Computed values

Sc$_{5}$Te$_{2}$ [Cmcm]; SG4; near-Fermi-level density of states (DOS, window half-width ≈ 0.4 eV) 1.052 states/eV per atom